DFT results

1. LaAu4Ag2 (I4/mmm): r²SCAN near-Fermi-level density of states (DOS, window half-width ≈ 0.4 eV) 0.445 states/eV per atom
2. Cu5ZnO8 (I-4m2), point defect Cd_Cu (4-fold site), site fraction 1/10: optB86b-vdW near-Fermi-level density of states (DOS, window half-width ≈ 0.4 eV) 0.671 states/eV per atom, near-EF spin polarization 17.85 %, total spin magnetic moment of the cell 11.75 μ_B, max. atomic spin moment ms 0.661 μ_B
3. PtTa2S4Se2, point defect Cl_Se in a sheet, site fraction 1/10: GAM near-Fermi-level density of states (DOS, window half-width ≈ 0.4 eV) 0.145 states/eV per atom
4. YPdTl (P31m), point defect Au_Tl, site fraction 1/9: GGA-PBEsol near-Fermi-level density of states (DOS, window half-width ≈ 0.4 eV) 0.619 states/eV per atom
5. TiW2Mn (P4/nmm): rSCAN near-Fermi-level density of states (DOS, window half-width ≈ 0.4 eV) 0.581 states/eV per atom
6. Ba2Rh3IrSn4 (P-4m2), point defect Sb_Sn (site 2 of 3), site fraction 1/16: r2SCAN+rVV10+SOC near-Fermi-level density of states (DOS, window half-width ≈ 0.4 eV) 0.592 states/eV per atom
7. Zr3CN (R3m), point defect V_N (q = 0), cell size N_atoms = 35: GGA-PBEsol (remark: doubtful: the average over energy may be far from the value at the Fermi level itself, and can even change the other way) near-Fermi-level density of states (DOS, window half-width ≈ 0.4 eV) 0.567 states/eV per atom
8. Ag4Al3 (I4mm), point defect Si_Al (site 1 of 3), site fraction 1/15: HSEsol (remark: doubtful) near-Fermi-level density of states (DOS, window half-width ≈ 0.4 eV) 0.283 states/eV per atom
9. VPd14Ga (P4/mmm): r2SCAN+rVV10 near-Fermi-level density of states (DOS, window half-width ≈ 0.4 eV) 1.065 states/eV per atom
10. Ca3MgIn12 (P4/mmm): LDA (remark: doubtful) near-Fermi-level density of states (DOS, window half-width ≈ 0.4 eV) 0.492 states/eV per atom
11. CuGe2P3 (Imm2), point defect P_i (q = 0), cell size N_atoms = 30: LDA near-Fermi-level density of states (DOS, window half-width ≈ 0.4 eV) 0.151 states/eV per atom
12. B1 indium arsenide, point defect Ag_In, site fraction 1/16: r²SCAN near-Fermi-level density of states (DOS, window half-width ≈ 0.4 eV) 0.478 states/eV per atom
13. TaSn2Se6, point defect Se_Sn (q = 0) in a sheet, cell size N_atoms = 27: r2SCAN+SOC near-Fermi-level density of states (DOS, window half-width ≈ 0.4 eV) 0.276 states/eV per atom
14. ordered Sn0.4Si0.6 (Cm): GGA-PBEsol near-Fermi-level density of states (DOS, window half-width ≈ 0.4 eV) 0.107 states/eV per atom
15. Hf3Cu4Si4 (C2/m), point defect In_Si (3-fold site), site fraction 1/12: SG4 near-Fermi-level density of states (DOS, window half-width ≈ 0.4 eV) 0.385 states/eV per atom
16. HfTaN (P4/nmm), point defect Nb_Ta, site fraction 1/8: r²SCAN near-Fermi-level density of states (DOS, window half-width ≈ 0.4 eV) 0.421 states/eV per atom
17. Y19ZrIn12 (C2): MS0 near-Fermi-level density of states (DOS, window half-width ≈ 0.4 eV) 0.859 states/eV per atom
18. Ta2TiNb12 (I4/m): r²SCAN near-Fermi-level density of states (DOS, window half-width ≈ 0.4 eV) 1.381 states/eV per atom, excess enthalpy over a mechanical mixture of I4/m TiNb4 and I4/m TaNb4 0.852 meV/atom
19. NbW2MoS8 (Pmm2): MS-B86bl near-Fermi-level density of states (DOS, window half-width ≈ 0.4 eV) 0.276 states/eV per atom
20. ordered Hf0.25Zr0.75Sb0.5P0.5 (P3m1), point defect V_Hf (q = 0), cell size N_atoms = 32: r²SCAN near-Fermi-level density of states (DOS, window half-width ≈ 0.4 eV) 0.429 states/eV per atom
21. Y2PTe (R3m), point defect Zr_Y (3-fold site), site fraction 1/14: r2SCAN+SOC near-Fermi-level density of states (DOS, window half-width ≈ 0.4 eV) 0.403 states/eV per atom
22. ZrNiBi (F-43m): GGA-PBEsol near-Fermi-level density of states (DOS, window half-width ≈ 0.4 eV) 0.732 states/eV per atom, GH 45.02 GPa, Hill Young's modulus EH 119.6 GPa, elastic stiffness c11 204.5 GPa, elastic stiffness c12 71.75 GPa, elastic stiffness c44 34.56 GPa
23. WRhAl2 (Cmmm): MS-PBEl near-Fermi-level density of states (DOS, window half-width ≈ 0.4 eV) 0.515 states/eV per atom
24. HfTi2VSe8, sheet: GGA-PBEsol near-Fermi-level density of states (DOS, window half-width ≈ 0.4 eV) 0.409 states/eV per atom, near-EF spin polarization 40.50 %, max. atomic spin moment ms 1.044 μ_B